Computed values

compound, system, method, remark, result
alpha-quartz silicon(IV) oxide, "complex of a hydrogen interstitial and a fluorine interstitial, in its lowest form at each charge", r2SCAN, not checked against measurements, "relaxation volume (charge +1, Fermi level at the valence band top) 8.7 Å³; relaxation volume (charge +1, Fermi level at the conduction band bottom) 23.6 Å³"
wurtzite aluminium nitride, "complex of a hydrogen interstitial and aluminum-site lithium, in its lowest form at each charge", DD-r2SCAN, not checked against measurements, "relaxation volume (charge -1, Fermi level at the valence band top) 5.3 Å³; relaxation volume (charge -1, Fermi level at the conduction band bottom) -1.7 Å³; slope of the formation energy with tensile biaxial strain in the (001) plane (charge -1, Fermi level at the valence band top) -209 meV/%; slope of the formation energy with tensile strain under uniaxial stress along [100] (charge -1, Fermi level at the valence band top) -74 meV/%"